Simulation summary

compound & symmetry & case & functional & calculated energy band gap [eV] \\
\hline
Rb$_{2}$Tl$_{2}$PbO$_{6}$ & C2/m & - & HSE06 & 2.15 \\
BaCaMg$_{4}$Bi$_{4}$ & P-3m1 & - & HSE06 & 1.07 \\
LaRu$_{2}$Sn$_{2}$ & P4/nmm & - & r2SCAN & 0.00 \\
Cu$_{3}$PdO$_{4}$ & Cmmm & - & r²SCAN+U & 0.77 \\
MgHf9Ga2Sb4 & I-42m & - & HSE06 & 0.00 \\
LaInBiSb & C2/m & - & r²SCAN+rVV10 & 0.00 \\
Ca$_{2}$PO$_{3}$N & P2$_{1}$2$_{1}$2$_{1}$ & spin-paired calculation & r2SCAN & 4.64 \\
AgTa$_{3}$O$_{8}$ & P-1 & - & PBEsol & 1.99 \\